| Compound | Case | Method | Remark | Result |
|---|---|---|---|---|
| am-InGaZnO4 | O vacancy with one H 2.5 Å away (charge 0; as H on metal; the missing O was bonded to 2 In and 2 Zn; the metals nearest to the vacant site are In at 2.3 Å, Zn at 2.4 Å, Zn at 2.4 Å, In at 2.8 Å and Zn at 2.9 Å) | HSE06 on r2SCAN geometries | not checked against measurements; a learned potential made the glass; it may ionize in a larger cell; this form is never the stable one in HSE06 | square root of the second central moment of the full EPR spectrum due to In, Ga and H hyperfine interactions 614.9 mT; standard deviation σ of the entire In, Ga and H hyperfine pattern in ESR after removing the nucleus with the largest contribution 46.5 mT; spin participation ratio (as a fraction of a cell of about 170 atoms) 0.041 |
| amorphous mixed oxide of indium, gallium and zinc in the atomic proportions 4:2:3 | O vacancy holding one H (charge 0; as H on metal; the missing O was bonded to 1 In, 1 Ga and 1 Zn; nearest metals Ga at 2.1 Å, Zn at 2.2 Å, In at 2.5 Å, Zn at 3.0 Å and Zn at 3.5 Å) | LAK on r2SCAN geometries | not checked against measurements; a learned potential made the glass; it may ionize in a larger cell; this form is never the stable one in HSE06 | square root of the second central moment of the full EPR spectrum due to In, Ga and H hyperfine interactions 120.1 mT; standard deviation σ of the entire In, Ga and H hyperfine pattern in ESR after removing the nucleus with the largest contribution 14.3 mT; spin participation ratio (as a fraction of a cell of about 170 atoms) 0.028 |
| amorphous mixed oxide of indium, gallium and zinc in the atomic proportions 5:1:6 | O vacancy (charge +1; the missing O was bonded to 2 In and 2 Zn; nearest metals Zn at 2.1 Å, In at 2.1 Å, Zn at 2.2 Å, In at 2.3 Å and Ga at 3.7 Å) | HSE06 on r2SCAN geometries | not checked against measurements; a learned potential made the glass; the structure isn't a minimum in HSE06; it may ionize in a larger cell; this form is never the stable one in HSE06 | square root of the second central moment of the full EPR spectrum due to In, Ga and H hyperfine interactions 288.7 mT; standard deviation σ of the entire In, Ga and H hyperfine pattern in ESR after removing the nucleus with the largest contribution 37.9 mT; spin participation ratio (as a fraction of a cell of about 160 atoms) 0.049 |
| amorphous oxide of In and Zn in the atomic ratio 1:1 | O vacancy holding one H (charge 0; as H on metal; the missing O was bonded to 1 In and 2 Zn; nearest metals Zn at 1.8 Å, Zn at 1.9 Å, In at 2.7 Å, Zn at 3.2 Å and Zn at 3.7 Å) | r2SCAN | not checked against measurements; a learned potential made the glass; this form is never the stable one in HSE06 | square root of the second central moment of the full EPR spectrum due to In, Ga and H hyperfine interactions 4.8 mT; standard deviation σ of the entire In, Ga and H hyperfine pattern in ESR after removing the nucleus with the largest contribution 2.6 mT; spin participation ratio (as a fraction of a cell of about 160 atoms) 0.042 |
| amorphous mixed oxide of indium, gallium and zinc in the atomic proportions 2:3:1 | O vacancy with one H 6.0 Å away (charge 0; as H on metal; the missing O was bonded to 1 In and 2 Ga; the metals nearest to the vacant site are In at 2.0 Å, Zn at 2.2 Å, Ga at 2.5 Å, Ga at 3.0 Å and In at 3.1 Å) | LAK on r2SCAN geometries | not checked against measurements; a learned potential made the glass; this form is never the stable one in HSE06 | square root of the second central moment of the full EPR spectrum due to In, Ga and H hyperfine interactions 453.6 mT; standard deviation σ of the entire In, Ga and H hyperfine pattern in ESR after removing the nucleus with the largest contribution 21.8 mT; spin participation ratio (as a fraction of a cell of about 170 atoms) 0.038 |
| am-Ga2O3 | O vacancy with one H 2.1 Å away (charge 0; as H on metal; the missing O was bonded to 3 Ga; the metals nearest to the vacant site are Ga at 1.1 Å, Ga at 1.8 Å, Ga at 3.0 Å, Ga at 3.5 Å and Ga at 3.7 Å) | LAK on r2SCAN geometries | not checked against measurements; a learned potential made the glass; this form is never the stable one in HSE06 | square root of the second central moment of the full EPR spectrum due to In, Ga and H hyperfine interactions 40.8 mT; standard deviation σ of the entire In, Ga and H hyperfine pattern in ESR after removing the nucleus with the largest contribution 7.3 mT; spin participation ratio (as a fraction of a cell of about 180 atoms) 0.038 |
| amorphous oxide of Ga and Zn in the atomic ratio 1:2 | O vacancy holding one H (charge 0; as H on metal; the missing O was bonded to 1 Ga and 2 Zn; nearest metals Zn at 1.7 Å, Ga at 1.9 Å, Zn at 2.3 Å, Zn at 3.2 Å and Zn at 3.4 Å) | LAK on r2SCAN geometries | not checked against measurements; a learned potential made the glass; it may ionize in a larger cell; this form is never the stable one in HSE06 | square root of the second central moment of the full EPR spectrum due to In, Ga and H hyperfine interactions 83.8 mT; standard deviation σ of the entire In, Ga and H hyperfine pattern in ESR after removing the nucleus with the largest contribution 3.0 mT; spin participation ratio (as a fraction of a cell of about 160 atoms) 0.039 |
| amorphous In-Zn oxide (In:Zn = 1:2) | O vacancy holding one H (charge 0; as H on metal; the missing O was bonded to 1 In and 3 Zn; nearest metals Zn at 2.0 Å, Zn at 2.3 Å, Zn at 2.3 Å, In at 2.4 Å and Zn at 2.7 Å) | HSE06 on r2SCAN geometries | not checked against measurements; a learned potential made the glass; it may ionize in a larger cell; this form is never the stable one in HSE06 | square root of the second central moment of the full EPR spectrum due to In, Ga and H hyperfine interactions 6.7 mT; standard deviation σ of the entire In, Ga and H hyperfine pattern in ESR after removing the nucleus with the largest contribution 5.0 mT; spin participation ratio (as a fraction of a cell of about 160 atoms) 0.046 |